{"formula": "the reaction CHNH2* → CHNH* + H* on N-terminated ε-TaN(10-11)", "xc": "optB88-vdW//rev-vdW-DF2", "remark": "not checked against measurements", "reaction energy (each species adsorbed separately) [eV]": -1.36}
{"formula": "the aqueous oxidation of the Ge-Si bond of Ge(SiH3)(OH)2-SiH3 (a cluster model of SiGe) by H2O2", "case": "2 further explicit waters, etchant at 1 mol/L, multistep oxidation", "xc": "ωB97M-V/SMD//B3LYP-D4", "remark": "this method missed its lab check", "electronic energy of the product complex relative to the separated reactants [kJ/mol]": -501.5}